Simulation summary

We ran HSE06 ΔSCF on an Al atom (bonded to 4 O at 1.76 to 1.77 Å; 5.2 Å into the amorphous Al2O3 from the interface) in a stack of amorphous Al2O3 on amorphous InGaZn4O7 (remark: atoms' shifts narrowly missed their lab check; one small model of the interface; the frozen core made Al's shifts 12% off in test molecules) and found that its core-level Al 2p binding-energy shift (relative to the mean line inside the amorphous Al2O3) is 0.23 eV.

We ran CCSD(T)//ωB97X-D3(BJ) on the gas-phase dissociative ionization e⁻ + GeMe2(NH2)2 → GeMe(NH2)2⁺ + CH3 + 2 e⁻ (remark: not checked against measurements) and found that its thermochemical threshold energy at 0 K is 9.25 eV.

When an O atom (bonded to 4 In at 2.12 to 2.45 Å) in amorphous indium gallium oxide with an atomic In:Ga ratio of 2:1 (quenched sample no. 1, free of defects) is calculated with LAK on r2SCAN geometries (remark: such values missed their lab check; a learned potential made the glass), the quadrupole coupling C_Q of ¹⁷O is 2.96 MHz.

We ran transition-state theory with Eckart tunneling on ωB97M-V//ωB97X-D3(BJ) on the gas-phase conversion of SiHCl₃ to SiHCl₂NHNH₂ via protonolysis by N₂H₄ with release of HCl (remark: this method missed its lab check on rates) and found that its log10 of the rate constant in cm³ molecule⁻¹ s⁻¹ (100 °C, high-pressure limit) is -20.0, its log10 of the rate constant in cm³ molecule⁻¹ s⁻¹ (200 °C, high-pressure limit) is -18.8, its log10 of the rate constant in cm³ molecule⁻¹ s⁻¹ (300 °C, high-pressure limit) is -18.0 and its log10 of the rate constant in cm³ molecule⁻¹ s⁻¹ (400 °C, high-pressure limit) is -17.4.